Simulation summary

[DFT (PBEsol)] Ti₃Ag₂ (I4/mmm, tetragonal): heat of formation = 0.0 eV per atom
[DFT (PBEsol)] Ti₄NO (I4₁md, tetragonal): heat of formation = -1.7 eV per atom
[rVV10] Mo₂Ru (P-3m1, trigonal) (remark: doubtful: it includes the strain energy of another functional's geometry): heat of formation = 0.2 eV per atom
[r2SCAN+rVV10] LaPb (Pm-3m): heat of formation = -0.6 eV per atom
[PET-OMat-S (machine-learned potential)] Ga₄Se₃S₂ (C2/m, monoclinic): heat of formation = -0.4 eV per atom
[r2SCAN meta-GGA] Ce₂HfN₂S₂ (I4/mmm, tetragonal) (remark: doubtful: it includes the strain energy of another functional's geometry): heat of formation = -2.1 eV per atom
[HSE06 hybrid DFT] LaPtAuPb2 (P4/nmm) (remark: doubtful: it includes the strain energy of another functional's geometry): heat of formation = -0.6 eV per atom
[r2SCAN meta-GGA] Sn₆AlGaN₂ (Amm2, orthorhombic): heat of formation = 0.4 eV per atom
[DFT (PBEsol)] TiNiSi₂ (Cmcm, orthorhombic): heat of formation = -0.6 eV per atom
[SCAN] Ca3HfGeO7 (I4mm) (remark: doubtful: it includes the strain energy of another functional's geometry): heat of formation = -3.1 eV per atom
[MACE-MPA-0 (machine-learned potential)] MgHg₃Te₄ (P-43m, cubic): heat of formation = -0.4 eV per atom
[DFT (PBEsol)] RuIrO₄ (Pmn2₁, orthorhombic): heat of formation = -1.0 eV per atom
[r2SCAN meta-GGA] In₄MnPd₅ (P4/mmm, tetragonal) (remark: not the ground state): heat of formation = -0.6 eV per atom
[r2SCAN meta-GGA] BaCeCo₂O₆ (P4/mmm, tetragonal): heat of formation = -2.3 eV per atom
[GAM] NbNi₇ (P-6m2, hexagonal): heat of formation = -0.1 eV per atom
[optB88-vdW] Ba₄PdCuZn₂ (P-6m2, hexagonal) (remark: doubtful: it includes the strain energy of another functional's geometry): heat of formation = -0.3 eV per atom
[r2SCAN meta-GGA] In₂GaP₂As (Cm, monoclinic): heat of formation = -0.4 eV per atom
[AM05] Pd₄CoNiIn₆ (I4/mmm, tetragonal) (remark: doubtful: it includes the strain energy of another functional's geometry): heat of formation = -0.3 eV per atom
[DFT (PBEsol)] Y₅CSe₄ (I4/m, tetragonal): heat of formation = -1.6 eV per atom
[rSCAN] copper zinc silicon selenide (Pmn2₁, orthorhombic) (remark: doubtful: it includes the strain energy of another functional's geometry): heat of formation = -0.5 eV per atom
[DFT-LDA] Sr₂MnNbO₆ (I4/m, tetragonal) (remark: doubtful: it includes the strain energy of another functional's geometry): heat of formation = -3.1 eV per atom
[MACE-MPA-0 (machine-learned potential)] Nb₅Pt₂ (I4/mmm, tetragonal): heat of formation = -0.3 eV per atom
[rVV10] Cd₂Hg₃ZnS₆ (Cm, monoclinic) (remark: doubtful: it includes the strain energy of another functional's geometry): heat of formation = -0.4 eV per atom
[revTPSS] Na2CaMnP2O8 (P-3m1) (remark: doubtful: it includes the strain energy of another functional's geometry): heat of formation = -2.3 eV per atom
[DFT-LDA] Ni₂Ge₂TeSe (P2₁, monoclinic) (remark: doubtful: it includes the strain energy of another functional's geometry): heat of formation = -0.2 eV per atom
[DFT (PBEsol)] BaAgCl₆ (R-3m, rhombohedral): heat of formation = -1.1 eV per atom
[LAK] TaW₆ (C2/m, monoclinic) (remark: doubtful: it includes the strain energy of another functional's geometry): heat of formation = 0.0 eV per atom
[DFT (PBEsol)] MoFe₂Pt₃ (P4/mmm, tetragonal): heat of formation = -0.2 eV per atom
[r2SCAN meta-GGA] NaMnPO₅ (P-1, triclinic): heat of formation = -2.3 eV per atom
[r2SCAN meta-GGA] Ta₃Tl₂S₆ (R32, rhombohedral): heat of formation = -1.1 eV per atom
[r2SCAN meta-GGA] IrNiAg₃Ru₂ (Cm, monoclinic): heat of formation = 0.5 eV per atom
[LAK] HfTiTa₂Si₈ (P2, monoclinic) (remark: doubtful: it includes the strain energy of another functional's geometry): heat of formation = -0.4 eV per atom